Computed values

- tetragonal La2Ni2In [P4/mbm]: r2SCAN meta-GGA electron occupation of the 5d subshell per lanthanum atom 2.3, lanthanum 5d band centre (filled states only, Fermi level at zero) -2.11 eV, electron occupation of the 4f subshell per lanthanum atom 0.2, lanthanum 4f band centre (filled states only, Fermi level at zero) -1.37 eV, electron occupation of the 3d subshell per nickel atom 8.9, nickel 3d band centre (filled states only, Fermi level at zero) -1.66 eV